Calculated properties

r²SCAN+rVV10 gives CsFeAlH6 (C2/m) a formation energy of -0.23 eV/atom.